Calculations on tetragonal BaO2 (under uniaxial strain of +1.5% in the [001] direction, other dimensions fixed) with HSE06 hybrid DFT yield a calculated band gap Eg of 3.79 eV. With AM05, we obtain for SnPtGe (No. 216) a ΔEf of -0.33 eV per atom. Calculations on ordered Hf0.5Zr1.5Au (No. 99) with HISS yield a V/N of 21.0 Å³/atom. With HSE06 hybrid DFT, we obtain for La2Ge2Te (No. 166) a V/N of 27.9 Å³/atom. Calculations on VIr5 (No. 123) with HSE06 hybrid DFT yield a calculated band gap Eg of 0.00 eV. With MS-B86bl, we obtain for Hf2Zr3In (No. 123) a DOS within ~0.2 eV of EF of 1.214 states/eV per atom. With r²SCAN+SOC, we obtain for Mg2Zn4Se5Te (No. 156) a V/N of 24.9 Å³/atom. With HSE06 hybrid DFT, we obtain for Y3LuCo4C4 (No. 121) a DOS within ~0.4 eV of EF of 0.315 states/eV per atom, a near-EF spin polarization of -31.10 % and a highest spin moment of any atom of 2.018 Bohr magnetons. Calculations on CsZn4BiAs2 (No. 123) with HISS yield a V/N of 25.5 Å³/atom. Calculations on ordered Mg0.5Cd0.25Zn0.25O (No. 115) (+3% biaxial strain parallel to (001), zero out-of-plane strain) with SCAN yield a strain energy per atom of 18.33 meV atom⁻¹ and an average in-plane normal stress (+ tensile, − compressive) of 7.317 GPa. Calculations on ordered CsMg0.5Cd0.5As0.5P0.5 (No. 24) with DSH yield a calculated band gap Eg of 1.75 eV. With DFT (PBEsol), we obtain for WNbGe2Si2 (Cm) a ΔEf of -0.35 eV per atom. With r2SCAN meta-GGA, we obtain for LaSrPdAg (No. 38) a ΔEf of -0.47 eV per atom. Calculations on CaMgZnAl (No. 216) (at 1.5 GPa) with DFT-LDA yield a DOS within ~0.2 eV of EF of 0.293 states/eV per atom and an average vF of 9.225 10⁵ m/s. With DFT (PBEsol), we obtain for Pd3In (Pm-3m) (+1% uniaxial strain along [001]) (remark: without LO-TO splitting) a highest-frequency Γ mode without LO–TO splitting of 205 cm⁻¹. Calculations on SO2 (P1) with PET-MAD-S 1.6+D3(BJ) (machine-learned potential) yield a lowest zone-centre optic mode frequency (negative when imaginary) of 61.02 cm⁻¹. With DFT (PBEsol), we obtain for Mo2Pt3Ni (No. 187) (remark: without LO-TO splitting) a highest-frequency Γ mode without LO–TO splitting of 246 cm⁻¹. With r2SCAN meta-GGA, we obtain for CaLa2GeN (P4/mmm) (on the lattice of CaLa2SnN) a lowest zone-centre optic mode frequency (negative when imaginary) of 60.85 cm⁻¹. Calculations on Sr2TeBr2 (R-3m) (+0.75% uniaxial strain along [0001]) with rVV10 yield a calculated minimum direct energy gap of 2.729 eV. As measured, V3Si (Pm-3n) has a formation enthalpy of -150.62 kJ/mol, or -0.39028 eV/atom (298 K). Calculations on V3Si (No. 221) with RPA@r²SCAN yield a ΔEf of -0.31 eV per atom. With r2SCAN meta-GGA, we obtain for HfNbRuZn (I4/mmm) (remark: without LO-TO splitting) a highest-frequency Γ mode without LO–TO splitting of 218 cm⁻¹. With GFN1-xTB (tight binding), we obtain for Ti6SeO5 (No. 189) ((10-10) in-plane biaxial strain of +1%) a lowest zone-centre optic mode frequency (negative when imaginary) of -123.9 cm⁻¹. Calculations on LuZnPO (R-3m) (-0.8% uniaxial strain along [1-100]) with DFT (PBEsol) (remark: doubtful) yield a mean high-frequency relative permittivity of 8.851 and a polarization-averaged long-wavelength refractive index of 2.975. With HSE06 hybrid DFT, we obtain for ordered Mg0.4Cd0.4Zn0.2Se (No. 119) a calculated minimum direct energy gap of 2.322 eV. With DFT (PBEsol), we obtain for ordered RbBeBr0.5Cl2.5 (No. 8) a mh* (harmonic average over directions) of 1.857 m_0, an ω_max(Γ) of the simulation cell of 629.3 cm⁻¹ and a formation energy referenced to the Cmc21 phases of RbBeCl3 and RbBeBr3 of 4.251 meV atom⁻¹. With HSE06 hybrid DFT, we obtain for Pb2SbBr (No. 166) (remark: doubtful: the gap is so narrow that the bands may be crossed or inverted) a calculated minimum direct energy gap of 0.108 eV. Calculations on NiAs-type MgSe ((0001) in-plane biaxial strain of +1%) with r2SCAN meta-GGA yield an εzz (z normal to the (0001) plane) of -0.361 %. With PBEsol+SOC, we obtain for Nb4Mo (No. 87) a DOS within ~0.2 eV of EF of 1.166 states/eV per atom. With sX-LDA, we obtain for Be3Hg2ZnS6 (P3m1) (-3.6% biaxial strain in the (0001) plane, other dimensions held) a calculated band gap Eg of 0.62 eV. Calculations on RbScSe2 (No. 166) with PET-MAD-S 1.6 (machine-learned potential) yield a V/N of 27.6 Å³/atom. With r2SCAN meta-GGA, we obtain for RbPbI3 (I4/mcm) a calculated band gap Eg of 1.87 eV. Calculations on ordered Zr0.5Ti0.5GeO4 (No. 71) with evGW0@r²SCAN yield a calculated band gap Eg of 3.51 eV.